Computed values

Task: estimate the r2SCAN+rVV10//rev-vdW-DF2 result for the reaction Mo(C6H6)* + O* → Mo(cyclo[CCHCHCHCHCH])* + OH* on Mo(110) (remark: the same calculation in rev-vdW-DF2 missed its lab check).
Answer: activation barrier from the separately adsorbed reactants 1.55 eV

Q: What does r2SCAN+rVV10//rev-vdW-DF2 give for the reaction TiI4* + Al* → TiI3* + AlI* on Al-terminated γ-TiAl(110) (remark: the same calculation in rev-vdW-DF2 missed its lab check; the energy of spin polarization is rev-vdW-DF2's; an adsorbed state has a lower form, perhaps behind a barrier; DFT didn't follow the whole path; the slab's lower magnetic state isn't used)?
A: The activation barrier from the separately adsorbed reactants is 0.06 eV.

Task: estimate the optB88-vdW//rev-vdW-DF2 result for the reaction Rh(acac)* + O* → Rh(CH3C(O)CHC(CH2)O)* + OH* on Rh(111) (acac: acetylacetonate) (remark: the same calculation in rev-vdW-DF2 missed its lab check; the barrier may be too low, as DFT didn't follow the whole path).
Answer: activation barrier from the separately adsorbed reactants 1.02 eV

Task: estimate the optB88-vdW//rev-vdW-DF2 result for *CH2C + *O → *CHC + *OH on Ni(111) (remark: the same calculation in rev-vdW-DF2 missed its lab check).
Answer: activation barrier from the separately adsorbed reactants 1.45 eV